First-principles data

When Ta2WMo6 (C2/m) (-1% uniaxial strain along [001]) is calculated with r²SCAN, the longest Mo–X distance (X = first-shell neighbor) is 2.790 Å and the mean ε$_{trans}$ is 0.316 %.